Calculated properties

Q: What does r2SCAN-D4//ωB97X-D3(BJ) give for gas-phase dissociative attachment (e + SeCl(NiPr2) → NiPr2⁻ + SeCl) (remark: not checked against measurements)?
A: The thermochemical threshold energy at 0 K is 1.52 eV.

Q: What does ωB97M-V//ωB97X-D3(BJ) give for the gas-phase ion-pair formation e⁻ + HfF(NMe2) → HfF⁻ + NMe2⁺ (rearranged) + e⁻ (remark: not checked against measurements)?
A: The thermochemical threshold energy at 0 K is 9.59 eV.

Q: What does CCSD(T)//ωB97X-D3(BJ) give for the gas-phase dissociative electron attachment e⁻ + Mn(O2CH)2 → Mn(O2CH) + O2CH⁻ (remark: not checked against measurements)?
A: The thermochemical threshold energy at 0 K is 1.53 eV.

Q: What does B2GP-PLYP-D3(BJ)//ωB97X-D3(BJ) give for the gas-phase dissociative electron attachment e⁻ + YCp2Br → YCpBr + Cp⁻ (remark: not checked against measurements)?
A: The thermochemical threshold energy at 0 K is 2.85 eV.

Task: estimate the B2GP-PLYP-D3(BJ)//ωB97X-D3(BJ) result for the gas-phase dissociative ionization e⁻ + Mo(CO)5(thf) → Mo(CO)4(thf) + CO⁺ + 2 e⁻ (thf: tetrahydrofuran) (remark: not checked against measurements).
Answer: thermochemical threshold energy at 0 K 15.54 eV

Task: estimate the CCSD(T)//ωB97X-D3(BJ) result for the gas-phase dissociative electron attachment e⁻ + Ag(Me-amd) → Ag⁻ + Me-amd (Me-amd: N,N'-dimethylacetamidinato) (remark: not checked against measurements).
Answer: thermochemical threshold energy at 0 K 0.74 eV

Task: estimate the ωB97M-V//ωB97X-D3(BJ) result for the gas-phase dissociative ionization e⁻ + Hf(NHMe)(NMe2)3 → Hf(NHMe)(NMe2)2 + NMe2⁺ (rearranged) + 2 e⁻ (remark: not checked against measurements).
Answer: thermochemical threshold energy at 0 K 9.87 eV

Task: estimate the CCSD(T)//ωB97X-D3(BJ) result for the gas-phase ion-pair formation e⁻ + GeH3(NHtBu) → GeH2(NHtBu)⁺ + H⁻ + e⁻ (remark: not checked against measurements).
Answer: thermochemical threshold energy at 0 K 9.04 eV

Task: estimate the CCSD(T)//ωB97X-D3(BJ) result for the gas-phase ion-pair formation e⁻ + ZnMe(tBu) → ZnMe⁻ + tBu⁺ + e⁻ (remark: not checked against measurements).
Answer: thermochemical threshold energy at 0 K 8.75 eV

Task: estimate the B2GP-PLYP-D3(BJ)//ωB97X-D3(BJ) result for the gas-phase dissociative ionization e⁻ + TiPh(OMe)3 → TiPh(OMe)2⁺ (rearranged) + OCH3 + 2 e⁻ (remark: not checked against measurements).
Answer: thermochemical threshold energy at 0 K 10.59 eV

Q: What does PBE0-D3(BJ)//ωB97X-D3(BJ) give for the gas-phase dissociative electron attachment e⁻ + PH(NEtMe)2 → PH(NEtMe)⁻ + NEtMe (remark: not checked against measurements)?
A: The thermochemical threshold energy at 0 K is 2.05 eV.

Q: What does CCSD(T)//ωB97X-D3(BJ) give for the gas-phase dissociative ionization e⁻ + VCpF → VF + Cp⁺ + 2 e⁻ (remark: not checked against measurements)?
A: The thermochemical threshold energy at 0 K is 13.25 eV.

Task: estimate the CCSD(T)//ωB97X-D3(BJ) result for the gas-phase ion-pair formation e⁻ + SbH2(SMe) → SbH2⁻ + SMe⁺ (rearranged) + e⁻ (remark: not checked against measurements).
Answer: thermochemical threshold energy at 0 K 8.88 eV

Task: estimate the CCSD(T)//ωB97X-D3(BJ) result for the gas-phase dissociative electron attachment e⁻ + LaCl2(NHtBu) → LaCl2 + NHtBu⁻ (remark: not checked against measurements).
Answer: thermochemical threshold energy at 0 K 3.27 eV

Task: estimate the ωB97M-V//ωB97X-D3(BJ) result for the gas-phase ion-pair formation e⁻ + RhCp(vtms)(CO) → Rh(vtms)(CO)⁺ (rearranged) + Cp⁻ + e⁻ (vtms: vinyltrimethylsilane) (remark: not checked against measurements).
Answer: thermochemical threshold energy at 0 K 8.11 eV

Q: What does ωB97M-V//ωB97X-D3(BJ) give for the gas-phase ion-pair formation e⁻ + NiH(dmamp) → Ni(dmamp)⁺ + H⁻ + e⁻ (dmamp: 1-dimethylamino-2-methyl-2-propoxo) (remark: not checked against measurements)?
A: The thermochemical threshold energy at 0 K is 8.43 eV.

Task: estimate the PBE0-D3(BJ)//ωB97X-D3(BJ) result for the gas-phase dissociative ionization e⁻ + Ti(tBu)(OMe)3 → Ti(OMe)3⁺ + tBu + 2 e⁻ (remark: not checked against measurements).
Answer: thermochemical threshold energy at 0 K 8.56 eV

Task: estimate the PBE0-D3(BJ)//ωB97X-D3(BJ) result for the gas-phase ion-pair formation e⁻ + SePhCl → SePh⁺ + Cl⁻ + e⁻ (remark: not checked against measurements).
Answer: thermochemical threshold energy at 0 K 7.13 eV

Task: estimate the B2GP-PLYP-D3(BJ)//ωB97X-D3(BJ) result for the gas-phase dissociative ionization e⁻ + Co(EtCp)(OH) → Co(OH) + EtCp⁺ + 2 e⁻ (remark: not checked against measurements; a ground state's spin is unsure).
Answer: thermochemical threshold energy at 0 K 11.47 eV

Q: What does CCSD(T)//ωB97X-D3(BJ) give for the gas-phase ion-pair formation e⁻ + SnMe3(O2CH) → SnMe2(O2CH)⁺ + CH3⁻ + e⁻ (remark: not checked against measurements)?
A: The thermochemical threshold energy at 0 K is 9.10 eV.

Q: What does B2GP-PLYP-D3(BJ)//ωB97X-D3(BJ) give for the gas-phase dissociative ionization e⁻ + WCl5(NHtBu) → WCl4(NHtBu) + Cl⁺ + 2 e⁻ (remark: not checked against measurements)?
A: The thermochemical threshold energy at 0 K is 15.09 eV.

Task: estimate the ωB97M-V//ωB97X-D3(BJ) result for the gas-phase dissociative ionization e⁻ + SbMe2(OiPr) → SbMe2⁺ + OiPr + 2 e⁻ (remark: not checked against measurements).
Answer: thermochemical threshold energy at 0 K 10.48 eV

Q: What does PBE0-D3(BJ)//ωB97X-D3(BJ) give for the gas-phase ion-pair formation e⁻ + Hf(NMe2)3(SMe) → Hf(NMe2)3⁺ + SMe⁻ + e⁻ (remark: not checked against measurements)?
A: The thermochemical threshold energy at 0 K is 7.56 eV.

Q: What does CCSD(T)//ωB97X-D3(BJ) give for the gas-phase dissociative electron attachment e⁻ + ZrCpF2 → ZrCpF⁻ + F (remark: not checked against measurements; a ground state's spin is unsure)?
A: The thermochemical threshold energy at 0 K is 6.16 eV.

Task: estimate the ωB97M-V//ωB97X-D3(BJ) result for the gas-phase dissociative ionization e⁻ + CoH(iPr-amd) → Co(iPr-amd) + H⁺ + 2 e⁻ (iPr-amd: N,N'-diisopropylacetamidinato) (remark: not checked against measurements).
Answer: thermochemical threshold energy at 0 K 16.55 eV

Task: estimate the CCSD(T)//ωB97X-D3(BJ) result for the gas-phase dissociative electron attachment e⁻ + MgPhCl → MgPh⁻ + Cl (remark: not checked against measurements).
Answer: thermochemical threshold energy at 0 K 3.65 eV

Q: What does ωB97M-V//ωB97X-D3(BJ) give for the gas-phase dissociative electron attachment e⁻ + Mg(NHMe)(NEtMe) → Mg(NEtMe) + NHMe⁻ (remark: not checked against measurements)?
A: The thermochemical threshold energy at 0 K is 2.87 eV.

Q: What does ωB97M-V//ωB97X-D3(BJ) give for Cl⁻ loss from gaseous NbCl5(py) upon electron attachment to leave NbCl4(py) (py: pyridine) (remark: not checked against measurements)?
A: The thermochemical threshold energy at 0 K is -0.80 eV.

Q: What does ωB97M-V//ωB97X-D3(BJ) give for the gas-phase dissociative electron attachment e⁻ + Mo(CO)5(SMe2) → Mo(CO)4(SMe2)⁻ + CO (remark: not checked against measurements)?
A: The thermochemical threshold energy at 0 K is 0.35 eV.

Q: What does r2SCAN-D4//ωB97X-D3(BJ) give for the gas-phase dissociative electron attachment e⁻ + LaH(NMe2)2 → La(NMe2)2⁻ + H (remark: not checked against measurements)?
A: The thermochemical threshold energy at 0 K is 2.37 eV.

Q: What does PBE0-D3(BJ)//ωB97X-D3(BJ) give for the gas-phase ion-pair formation e⁻ + Ta(NMe2)2 → Ta(NMe2)⁻ + NMe2⁺ (rearranged) + e⁻ (remark: not checked against measurements)?
A: The thermochemical threshold energy at 0 K is 9.46 eV.

Q: What does CCSD(T)//ωB97X-D3(BJ) give for the gas-phase dissociative ionization e⁻ + SnCl2(OMe2) → SnCl(OMe2)⁺ + Cl + 2 e⁻ (remark: not checked against measurements)?
A: The thermochemical threshold energy at 0 K is 10.15 eV.